Calculated properties

Experimentally, unstrained AlF3 (R-3c) has a static permittivity of 6.
Q: What does GGA-PBEsol give for ReO3-type AlF₃ (biaxially strained by +1.5% in the (111) plane, cell otherwise fixed)?
A: The static εr is 4.9.